Computed values

- In4PAs2Sb (Amm2): DFT-LDA ΔHf -0.16 eV/atom